First-principles data

| formula | space group | case | functional | remark | result |
|---|---|---|---|---|---|
| orthorhombic Cr$_{2}$Te$_{2}$O$_{9}$ | Fdd2, No. 43 | - | PBE+U | - | lattice constant a 6.845 Å; lattice constant b 28.59 Å; lattice constant c 7.256 Å |
| orthorhombic B$_{5}$P$_{2}$As$_{2}$Sb | Imm2, No. 44 | - | GFN1-xTB (tight binding) | without LO-TO splitting | top optical phonon 753 cm⁻¹ |
| alpha-Zr | P63/mmc | +1% biaxial strain in the (10-10) plane | MACE-MPA-0 (machine-learned potential) | without LO-TO splitting | top optical phonon 99 cm⁻¹ |
| SnCSi2O8 | C2 | -1.5% biaxial strain in the (010) plane | PBE | - | longest distance from Sn to its first shell of neighbours 1.993 Å; strain normal to the (010) plane 0.761 % |